Computed values

| formula | space group | functional | result |
|---|---|---|---|
| rhombohedral Hg2 Li2 P1 Sb1 | R3m, rhombohedral | LDA | density of states within about 0.2 eV of the Fermi level 0.092 states/eV per atom |
| trigonal Pd2 Tl3 | P$\bar{3}$m1, trigonal | r2SCAN+SOC | density of states within about 0.2 eV of the Fermi level 0.287 states/eV per atom |
| trigonal Cd1 Cs1 F6 Li1 | P312, trigonal | PBEsol+D3(BJ) | density of states within about 0.2 eV of the Fermi level 1.088 states/eV per atom |
| cubic Au1 Hf1 Mo1 Zr1 | F$\bar{4}$3m, cubic | optB88-vdW | density of states within about 0.2 eV of the Fermi level 0.765 states/eV per atom; mean Fermi velocity 4.304 10⁵ m/s |